Calculated properties

Q: What does HSE06 on r2SCAN geometries give for an H atom (neighbours Zn at 1.71 Å (which has 3 O), In at 1.89 Å (4 O); nearest O at 2.59 and 2.71 Å) at interstitial H (charge -1; as H on metal; nearest metals Zn at 1.7 Å, In at 1.9 Å, Zn at 2.7 Å, In at 2.9 Å and Ga at 3.3 Å) in InGaZnO₄ with an amorphous structure (remark: such values missed their lab check, which had only other elements; a learned potential made the glass; usually not the lowest form at this charge; includes a lasting rearrangement of the glass)?
A: The ²H quadrupole coupling constant C_Q is 0.072 MHz and the η (EFG) is 0.09.

Q: What does r2SCAN+rVV10 give for P42/nmc tetragonal HfO₂, Sr on 3.12% of cation sites, compensating O vacancies on 1.56% of O sites (stress-free, one quasi-random Hf31SrO63 cell) (remark: not checked against measurements; the tetragonal cell is distorted, and is tetragonal only on average; the atoms moved further after the cell was relaxed, which leaves some stress)?
A: The one third of the trace of the optical dielectric tensor is 4.68.

Q: What does rev-vdW-DF2//r2SCAN+rVV10 give for the etch step HCl(g) → Cl (on 1 Ti) + H (on 1 O) (HCl splitting its H-Cl bond, starting over Ti and O) on fluorinated anatase TiO2(001), with 4.7 terminal F per nm² (1.28 nm² cell) (remark: not checked against measurements; other bonds change too)?
A: The reaction energy ΔE for the same dissociation step (most stable product found relative to the isolated reactants, possibly bonded differently than in the equation) is -0.54 eV.

Q: What does HSE06-D3(BJ)//r2SCAN+rVV10 give for the reaction Cl* + H* → HCl(g) (recombinative desorption) at two bonded surface atoms (Ge-Cl and Sn-H) on Ge(110) surface with its remaining dangling bonds terminated by H (1.36 nm² cell) (remark: r2SCAN+rVV10 missed its lab check on barriers)?
A: The activation energy Ea is 1.85 eV and the barrier for the back reaction of the adsorbed products is 0.46 eV.

Task: estimate the PBE0-D3(BJ)//ωB97X-D3(BJ) result for the gas-phase dissociative electron attachment e⁻ + SiF3(OPh) → SiF3 + OPh⁻ (remark: not checked against measurements).
Answer: thermodynamic threshold (T = 0 K) 2.17 eV

Q: What does r2SCAN-D4//ωB97X-D3(BJ) give for gaseous TiBr2 (name: titanium dibromide) (remark: not checked against measurements; a ground state's spin is unsure)?
A: The adiabatic electron affinity (EA_a) is 1.53 eV and the negative-ion vertical detachment energy is 1.76 eV.

Q: What does r2SCAN+rVV10 give for polar orthorhombic (Pca21) Hf₀.₅Zr₀.₅O₂ with Ge on 3.12% of the cation sites (stress-free, one quasi-random Zr16Hf15GeO64 cell, lowest unconstrained path found for polarization reversal in 32 formula units) (remark: not checked against measurements)?
A: The switching barrier Eb is 32.5 meV per formula unit.

Q: What does optB88-vdW//r2SCAN+rVV10 give for the reaction aniline → C6H6N* + H* (by C-H scission) on bare C54-TiSi2(001) (1.57 nm² cell) (remark: r2SCAN+rVV10 missed its lab check on barriers; the slab has a lower form)?
A: The TS energy relative to separated reactants is -0.29 eV.

Task: estimate the DFT-r2SCAN result for a pair of substitutional tungsten (replacing copper) and interstitial boron atoms in cubic Cu (#225) (108-site supercell, 2.04 Å apart, sharing 4 host neighbours, B beside 5 Cu).
Answer: relaxation volume change ΔV_rel on pairing 1.1 Å^3, largest displacement among the host lattice atoms 0.27 angstrom, W Bader charge 0.62 e, closest W-Cu contact 2.54 angstrom, W off-site displacement 0.11 angstrom and B Bader charge -0.41 e

Task: estimate the DFT-r2SCAN result for an O atom (bonded to 2 In and 1 Ga; 3.92 Å from the defect) at interstitial H (charge +1; as a hydroxyl; nearest metals Ga at 2.5 Å, Ga at 2.6 Å, In at 2.7 Å, In at 2.8 Å and In at 2.9 Å) in amorphous In-Ga-O with In:Ga = 2:1 (remark: not checked against measurements; a learned potential made the glass; without the cell's charged background, about 0.2 eV higher per unit of positive charge; with the core hole its sign may differ).
Answer: initial-state O 1s core-level binding energy shift relative to the O average in the defect-free film 0.12 eV and O 1s BE shift (initial state only, same atom, defective minus pristine) 0.12 eV

Q: What does DFT-PBEsol give for polar orthorhombic (Pca21) ZrO2 (clamped to the polar phase's (111) plane at 0% biaxial strain, in its own lowest orientation) (remark: not checked against measurements)?
A: The energy difference from the polar Pca2_1 film, E − E_film(Pca2_1) is 0.0 meV per formula unit.

Task: estimate the ωB97X-D3(BJ) result for gaseous GeF2Cl⁻ (singlet, anion of: chlorodifluorogermyl radical).
Answer: harmonic vibrational frequency of mode 1 of 6 (ascending order) 160 cm-1, harmonic vibrational frequency of mode 2 of 6 (ascending order) 186 cm-1, harmonic vibrational frequency of mode 3 of 6 (ascending order) 252 cm-1, harmonic vibrational frequency of mode 4 of 6 (ascending order) 300 cm-1, harmonic vibrational frequency of mode 5 of 6 (ascending order) 555 cm-1 and harmonic vibrational frequency of mode 6 of 6 (ascending order) 588 cm-1

Task: estimate the DFT-HSE06 result for N on O's site in HfO2 (Pca21) (charge 0, spin 1/2, on the O site with 3 Hf at a mean 2.10 Å, about C1 symmetry, nucleus: Hf with 6 O at 2.04 to 2.27 Å and 1 N at 2.18 Å, 2.18 Å from the atom with the most spin) (remark: the electron may be partly the host's own).
Answer: ∫(ρ↑ − ρ↓) dV over the atom's Voronoi cell -0.006 electrons, atomic s spin population ρs (PAW sphere) -0.001 electrons and atomic d spin population ρd (PAW sphere) -0.007 electrons

Q: What does rev-vdW-DF2//r2SCAN+rVV10 give for the reaction MgCl2(NH3)* + 2 H* (on O) → Mg vacancy holding 2 H + MgCl2(NH3)(g) at a top Mg atom (originally bonded to 5 O) on bare MgO(100) (1.41 nm² cell) (remark: not checked against measurements; a state may be metastable)?
A: The ΔE_des of the etch product is 2.56 eV.

Task: estimate the HSE06 on r2SCAN geometries result for an O atom (bonded to 4 In; 3.80 Å from the defect) at interstitial H (charge +1; as a hydroxyl; nearest metals In at 2.7 Å, In at 2.8 Å, In at 2.8 Å, In at 3.0 Å and In at 3.0 Å) in amorphous In-Ga-O with In:Ga = 3:1 (remark: such values missed their lab check; a learned potential made the glass; includes a lasting rearrangement of the glass).
Answer: NQCC C_Q for ¹⁷O -3.01 MHz

Task: estimate the optB88-vdW//rev-vdW-DF2 result for the reaction CH3C(O)CHCCHC* + O* → CH2C(O)CHCCHC* + OH* on Ru(0001) (remark: not checked against measurements).
Answer: reaction energy at infinite separation of the adsorbed species 0.46 eV

Q: What does ωB97M-V without VV10//ωB97X-D3(BJ) give for gaseous Sb(SiMe3)3 (name: tris(trimethylsilyl)antimony)?
A: The electric dipole moment is 1.31 D.

Q: What does transition-state theory on ωB97M-V//PBE0-D3(BJ) give for the gas-phase reaction Ge(OiPr)2 → Ge(OH)(OiPr) + propene (remark: not checked against measurements)?
A: The log10 of the high-pressure-limit rate constant in s⁻¹ at 200 °C is -14.7, the log10 of the high-pressure-limit rate constant in s⁻¹ at 300 °C is -9.8 and the log10 of the high-pressure-limit rate constant in s⁻¹ at 400 °C is -6.2.

Task: estimate the RPBE on rescaled r2SCAN geometries result for an isolated 0.62 nm thick (111) slab of cubic nickel silicide (NiSi₂) (#225) (6 atomic layers, both faces Si-terminated and cut 0.78 Å above the next Ni layer, with 8 H atoms/nm² adsorbed in an ordered layer on the top face, 300 K, current along [1-21]) (remark: not checked against measurements).
Answer: ballistic Landauer conductance per unit width at μ − EF = -0.2 eV 6.43 G₀/nm, ballistic Landauer conductance per unit width at μ − EF = -0.1 eV 5.75 G₀/nm, ballistic Landauer conductance per unit width at μ − EF = +0.1 eV 3.79 G₀/nm and ballistic Landauer conductance per unit width at μ − EF = +0.2 eV 3.22 G₀/nm

Task: estimate the r2SCAN+rVV10 result for wurtzite AlN with Sc on 8.33% of the cation sites ((0001) film at +2% biaxial strain, one quasi-random Al44Sc4N48 cell).
Answer: mean Z*⊥(Al), perpendicular to c 2.56 e, mean BEC of Al along c 2.74 e, mean Z*⊥(Sc), perpendicular to c 2.91 e, mean BEC of Sc along c 3.24 e, mean Z*⊥(N), perpendicular to c -2.59 e and mean BEC of N along c -2.78 e

Task: estimate the PBE0-D3(BJ)/SMD//B3LYP-D4 with no outer waters and a literature proton hydration energy result for the dissociation H₂S₂O₃ ⇌ HS₂O₃⁻ + H⁺ in water (ligand, in any protonation state: thiosulfate) (remark: the same calculation in ωB97M-V/SMD missed its lab check; the method's mean absolute error on like measurements is 3.8 log units).
Answer: acid dissociation exponent at 25 °C -9.6

Q: What does rev-vdW-DF2//r2SCAN+rVV10 give for adsorbed Si₂Cl₆ on β-Si₃N₄(0001) with surface densities of 6.0 nm⁻² OH and 6.0 nm⁻² NH (coverage 0.67 per nm², intact) (remark: not checked against measurements; partly dissociated, with a bond stretched by over 18%; the surface is metastable, as it has a lower form; a bond of the surface opens)?
A: The energy of adsorption, negative when adsorption is favorable is -0.72 eV.

Task: estimate the DFT-r2SCAN result for an O vacancy near the interface in Hf₀.₅Zr₀.₅O₂/SiO₂/Si(001) (2.2 Å into the amorphous SiO2 from interface 1, the upper (001) face of Si against SiO2, at a site bonded to 2 Si, Fermi level at the VBM of Si, against O2 molecules) (remark: one site in one model; not checked against measurements).
Answer: ΔHf (q = 0) 5.61 eV

Task: estimate the r2SCAN on r2SCAN+rVV10 geometries result for a C atom (in C2H6N; bonded to 3 H and N; one of 4 alike) of reacted Sn(NMe2)4 (split into C4H12Cl2N2Sn (with Cl2 from the slab, with no bond to the surface) and 2 × C2H6N (on Si)) on dimerized Si(100) (2×1) with a monolayer of Cl, one on each dimer atom (coverage 0.85 per nm²) (remark: other products may be lower).
Answer: ground-state partial charge on C from Bader analysis 0.43 e, final-state Bader charge of C, including the core-hole charge -0.77 e, adsorbate's uptake of Bader electrons in response to core ionisation (overstates the charge transfer) 0.20 and peak-to-peak variation of the initial-state carbon 1s shift among like atoms 0.44 eV

Q: What does a collision-limit estimate on r2SCAN-D4//PBE0-D3(BJ) give for the gas-phase reaction ScCl2(NCO) → ScCl2 + NCO (remark: not checked against measurements)?
A: The common logarithm of an upper bound on the high-pressure-limit rate constant in s⁻¹ at 200 °C is -36.6, the common logarithm of an upper bound on the high-pressure-limit rate constant in s⁻¹ at 300 °C is -27.0 and the common logarithm of an upper bound on the high-pressure-limit rate constant in s⁻¹ at 400 °C is -20.3.

Q: What does a collision-limit estimate on ωB97M-V//PBE0-D3(BJ) give for the gas-phase reaction Sc(dmae)3 → Sc(dmae)2 + dmae (dmae: 2-dimethylaminoethoxo) (remark: not checked against measurements; the functionals disagree widely)?
A: The common logarithm of an upper bound on the high-pressure-limit rate constant in s⁻¹ at 200 °C is -37.6, the common logarithm of an upper bound on the high-pressure-limit rate constant in s⁻¹ at 300 °C is -27.2 and the common logarithm of an upper bound on the high-pressure-limit rate constant in s⁻¹ at 400 °C is -20.0.

Q: What does r2SCAN+rVV10 give for tricarbonyl(2,3-dimethylbutadiene)ruthenium adsorbed on amorphous Al2O3 with 7.2 OH per nm² (coverage 0.90 per nm², intact) (remark: one small patch, and a learned potential made the glass; the surface is metastable, as it has a lower form)?
A: The surface preparation energy (distortion to the adsorption geometry) is 0.10 eV, the distortion energy of the adsorbate, E_dist,ads is 0.06 eV, the interaction energy (E_int) of the distorted fragments, adsorbate and surface is -1.11 eV and the nonlocal vdW term of the adsorption energy is -0.53 eV.

Q: What does r2SCAN-D4//PBE0-D3(BJ) give for the gas-phase reaction [BH2(SMe)]2 → 2 BH2(SMe) (remark: not checked against measurements)?
A: The ΔH_diss(298 K) is 89.0 kJ/mol.

Task: estimate the PBE0-D3(BJ)//ωB97X-D3(BJ) result for the gas-phase ion-pair formation e⁻ + SiCl3(O2CH) → SiCl3⁺ + O2CH⁻ + e⁻ (remark: not checked against measurements).
Answer: thermodynamic threshold (T = 0 K) 9.34 eV

Task: estimate the r2SCAN-D4//ωB97X-D3(BJ) result for the gas-phase dissociative electron attachment e⁻ + B(OMe) → B⁻ + OCH3 (remark: not checked against measurements).
Answer: thermodynamic threshold (T = 0 K) 5.47 eV

Task: estimate the r2SCAN+rVV10 result for orthorhombic Pca2_1 HfO₂ with La and Ti on 12.5% and 6.25% of the cation sites and compensating V_O on 3.12% of the O sites (stress-free, one quasi-random Hf26La4Ti2O62 cell, uniform polarization reversal with the polar and spacer layers swapping roles) (remark: this method missed its lab check; the polar phase is strongly distorted; probably an upper bound; real films switch at far lower fields).
Answer: ideal coercive field from the steepest point of the switching energy profile, forward 9.5 MV/cm and intrinsic coercive field from the maximum slope of the switching path, backward 2.6 MV/cm

Q: What does LC-ωPBE-D3(BJ)/SMD//B3LYP-D4 with no outer waters give for the aqueous equilibrium [Ce(H2O)8]³⁺ + C6H4O2²⁻ ⇌ [Ce(C6H4O2)(H2O)7]⁺ + H2O (ligand, in any protonation state: catecholate) (remark: the same calculation in ωB97M-V/SMD missed its lab check; the method's mean absolute error on like measurements is 8.8 log units)?
A: The log10 of the association constant at 25 °C is 24.0.